PET-MAD-S 1.6 (machine-learned potential) gives θ-CuGa2 (P4/mmm) a formation energy from the elements of -0.1 eV/atom.
HSE06 hybrid DFT gives Cs2PbSn2Te4 (C2/m) a formation energy from the elements of -0.7 eV/atom.